Computed values

We ran GGA-PBE on a neutral Ge vacancy (site 1 of 8) in SiGe in Pm (32-atom cell) and found that its average outward relaxation of the first-neighbor shell around the defect is -0.110 Å and its largest displacement of a host atom is 0.419 Å.
We ran r2SCAN meta-GGA on a neutral missing Pd atom in Pd-Hf compound PdHf$_2$ in Fm-3m, cubic (24-atom cell) and found that its average outward relaxation of the first-neighbor shell around the defect is -0.107 Å and its largest displacement of a host atom is 0.107 Å.